Computed values

Ag2CdSnS4 (Ama2, #40) was studied in r2SCAN, where its V/N equals 25 Å3/atom.